{"formula": "amorphous Al₂O₃ with 7.2×10¹⁴ OH/cm²", "case": "tricarbonyl(cycloheptatriene)molybdenum adsorbed on a full inhibitor layer of (dimethylamino)trimethylsilane (bound by SiMe3(NMe2) + H* → SiC3H9* + C2H7N; 2.7 per nm²), less one molecule per cell,, A = 1.11 nm² per cell", "xc": "rev-vdW-DF2//r²SCAN+rVV10", "remark": "not checked against measurements; one patch of a glass that a learned potential made; the slab has a lower form", "molecular adsorption energy, E(surface + molecule) − E(surface) − E(molecule) [eV]": -0.83}
{"formula": "a shorted capacitor of tetragonal (P4mm) PbTiO3 (001) between Pt(001) electrodes", "case": "17 cation planes thick, ending in TiO2, fcc Pt strained to fit the film, abrupt single-domain model, with Zr in place of all the outermost cations at its top interface, at the top electrode", "xc": "RPBE on r²SCAN+rVV10 geometries", "remark": "the same calculation in r2SCAN+rVV10 missed its lab check; a band edge is near the Fermi level in r2SCAN+rVV10, so carriers may spill into the film; includes any change in the interface's bonding", "ΔΦB for electrons (P away from electrode − P toward electrode) [eV]": -1.17}
{"formula": "amorphous InGaZnO4 (cooled at 270 K/ps)", "case": "O atom (bonded to 4 In at 2.18 to 2.27 Å), defect-free, quenched sample 3", "xc": "HSE06 on r²SCAN geometries", "remark": "such values missed their lab check; a learned potential made the glass", "¹⁷O quadrupole coupling constant (C_Q) [MHz]": -3.68}
{"formula": "3C-SiC", "sg": "F-43m", "case": "vacancy of Si, net spin 1 μB at charge +1 and 0 μB at charge 0", "xc": "DFT-HSE06", "remark": "the same atoms are lower as another defect; may be a broken-symmetry spin state; the spin is unsure; such energies were too low in their lab check", "vertical emission energy for recombination of a conduction band electron with the defect in charge state +1 [eV]": 1.90, "E_abs for hole photoemission to the valence band from q = +1 (vertical) [eV]": 0.33}
{"formula": "Na at an W site in a-W₂C", "case": "averaged over sites", "xc": "PBEsol on r²SCAN geometries", "remark": "not checked against measurements; a learned potential made the glass", "site-substitution energy against elemental bulk Na and W [eV]": 1.92}
{"formula": "interstitial H near a-SiO₂ on a-InGaZnO₄, model 2", "case": "site in a-InGaZnO₄ at 0.6 Å from interface no. 1, bound to 1 O in the +1 state and to 1 In plus 1 Zn in the -1 state", "xc": "DFT-HSE06", "remark": "one site in one model; one charge is only metastable; the glass itself may hold the carrier; includes a wider rearrangement of the stack; this method missed its lab check; includes rebonding", "mass-weighted distortion ΔQ (+1/-1) [amu^½ Å]": 16.3}
{"formula": "AlRh", "sg": "Pm3̄m", "case": "isolated 2.32 nm thick (110) slab, number of atomic layers: 11, T: 300 K, transport axis: [001]", "xc": "PBEsol + non-self-consistent spin-orbit coupling on rescaled r²SCAN geometries", "remark": "not checked against measurements", "ballistic conductance per unit width for a Fermi level shift of -0.2 eV [G₀/nm]": 14.2, "ballistic conductance per unit width for a Fermi level shift of -0.1 eV [G₀/nm]": 15.1, "ballistic conductance per unit width for a Fermi level shift of +0.1 eV [G₀/nm]": 15.8, "ballistic conductance per unit width for a Fermi level shift of +0.2 eV [G₀/nm]": 16.3}
{"formula": "La₂PbZn₅", "sg": "Cmcm", "case": "r2SCAN-relaxed structure, a < c < b", "xc": "LAK + Boltzmann transport with a constant mean free path", "remark": "the same calculation in r2SCAN missed its lab check; so anisotropic that a polycrystal's value can lie far from the mean", "295 K Hall concentration (unsigned, from the mean Hall coefficient) [×10²² cm⁻³]": 3.09, "carrier Hall mobility normalised to a mean free path of 1 nm at 295 K [cm2/V·s]": 0.737}
{"formula": "Si(110) surface with all other sites capped by H", "case": "band of the bend of H bonded to Ge and Si (the higher in wavenumber of 2 such; one mode per cell) at the reacting site after the step GeH3* → GeH* + H2(g) (at two bonded surface atoms (Si-GeH3 and Si-H)), in-plane cell area of 1.3 nm²", "xc": "DFT-PBEsol", "remark": "not checked against measurements; the product may have lower forms; rough, from few k-points", "per-cell infrared absorption intensity summed over x and y in the surface plane [km/mol]": 360}
{"formula": "gas-phase reaction Rh(allyl)(cod) + NH3 → Rh(NH2)(cod) + propene", "case": "cod: 1,5-cyclooctadiene", "xc": "PBE0-D3(BJ)", "imaginary frequency of the transition state (absolute value) [1/cm]": 1044, "RTS(N-H) for bond breaking [Å]": 1.441, "RTS(Rh-C) for bond breaking [Å]": 3.461, "r‡(C···H), forming [Å]": 1.281, "r‡(Rh···N), forming [Å]": 2.046}
{"formula": "polar orthorhombic ZrO₂ (space group 29) with cation-site Sc at 6.25% and compensating O vacancies on 1.56% of the O sublattice", "case": "one Zr₃₀Sc₂O₆₃ quasi-random supercell as a single-domain (001) film, equibiaxial strain of 0%, Voigt axes set with 1 on the long axis and 3 on the polarization vector counted from the fluorite structure", "xc": "r²SCAN+rVV10", "remark": "not checked against measurements", "substrate-clamped piezoelectric constant d33,f in the out-of-plane direction [pm/V]": -3.77}
{"formula": "beta-N₄Si₃", "case": "C at an interstitial site, charge -1, spin 1/2, about Cs symmetry, nucleus: N with 3 Si at 1.73 to 1.74 Å, 3.47 Å from the atom with the most spin, mean of 2 alike", "xc": "DD-PBE0 on HSE06 geometries", "isotropic ¹⁴N hfcc [MHz]": 2.57, "¹⁴N anisotropic hyperfine constant b (A∥ = a + 2b) [MHz]": 0.31, "¹⁴N quadrupole coupling constant e²qQ/h [MHz]": -2.28, "local spin population from Voronoi analysis [electrons]": 0.006}
{"formula": "clean Co(0001) surface", "case": "aniline adsorbed, A = 0.84 nm² per cell", "xc": "transition-state theory on optB88-vdW//r²SCAN+rVV10", "remark": "not checked against measurements", "molecular desorption activation energy from the local Arrhenius slope at 250 °C [eV]": 1.60, "log10(k_des/s⁻¹) for molecular desorption at 150 °C": -0.4, "log10(k_des/s⁻¹) for molecular desorption at 250 °C": 3.3, "log10(k_des/s⁻¹) for molecular desorption at 350 °C": 5.8, "log10(k_des/s⁻¹) for molecular desorption at 450 °C": 7.5}
{"formula": "clean Pt(111) surface", "case": "reaction MoCl5 → MoCl4* + Cl* at a full inhibitor layer of aniline (bound by aniline → aniline*; 1.8 per nm²), less one molecule per cell,, A = 1.67 nm² per cell", "xc": "optB88-vdW//r²SCAN+rVV10", "remark": "not checked against measurements; its electronic state is in doubt", "reaction energy from the separated reactants to the adsorbed products [eV]": -3.19}
{"formula": "zinc blende AlN doped with 41.7% Cr on the cation sites", "case": "fully relaxed Al₂₈Cr₂₀N₄₈ supercell, one special quasi-random structure", "xc": "r²SCAN+rVV10", "remark": "an electronic state is unsure", "cell volume normalized per cation site [Å3]": 21.44, "net spin magnetic moment of the simulation cell, parallel initial spins [μ_B]": 58}
{"formula": "α-quartz SiO2", "sg": "P3221", "case": "As on Si's site, charge 0, spin 1/2, about C2 symmetry, nucleus: Si with 4 O at 1.61 to 1.62 Å, 3.09 Å from the atom with the most spin, mean of 2 alike", "xc": "r²SCAN on HSE06 geometries", "remark": "this charge is never the stable one", "local spin population from Voronoi analysis [electrons]": 0.003}